Simulation summary

Ag2 As1 Cu1 S4 in Pc, #7, (032) facet by r²SCAN+rVV10 (remark: perhaps lowered by a distortion) → surface energy 0.38 J/m2
Al1 Cu3 Zn2 in Cmmm, #65, (131) facet by r²SCAN → work function 4.78 eV